DFT results

With HSE, we obtain for a Ta_Ga center in zinc-blende gallium arsenide (F-43m) a Ta–As nearest-neighbour bond length for charge +2 of 2.47 Å, a displacement of Ta from the lattice site in charge state +2 of 0.12 Å, a Ta–As nearest-neighbour bond length for charge +1 of 2.49 Å, a displacement of Ta from the lattice site in charge state +1 of 0.09 Å, a Ta–As nearest-neighbour bond length for charge 0 of 2.49 Å and a displacement of Ta from the lattice site in charge state 0 of 0.04 Å.
Calculations on a Ta_Al center in zinc-blende aluminum arsenide with HSE yield a Ta–As nearest-neighbour bond length for charge +2 of 2.48 Å, a displacement of Ta from the lattice site in charge state +2 of 0.09 Å, a Ta–As nearest-neighbour bond length for charge +1 of 2.50 Å, a displacement of Ta from the lattice site in charge state +1 of 0.07 Å, a Ta–As nearest-neighbour bond length for charge 0 of 2.52 Å and a displacement of Ta from the lattice site in charge state 0 of 0.02 Å.